{"formula": "methylated amorphous SiO2 (a model of SiOCH), with 2.8 Si-CH3 and 1.4 OH per nm²", "case": "reaction Ru(tmm)(CO)3 → Ru(tmm)(CO)2* + CO (Ru(tmm)(CO)3 = tricarbonyl(trimethylenemethane)ruthenium) at a full inhibitor layer of 1,3-dimethylimidazol-2-ylidene (bound by IMe + H* → C5H9N2*; 0.7 per nm²), 1.45 nm² cell", "xc": "r²SCAN+rVV10", "remark": "an unconfirmed saddle; one patch of a glass that a learned potential made; the slab may have a lower form", "Bader charge on the reacting O atom in the transition state [e]": -1.45, "Bader charge on the reacting Ru atom in the transition state [e]": 0.86, "Bader charge on the reacting C atom in the transition state [e]": 1.09}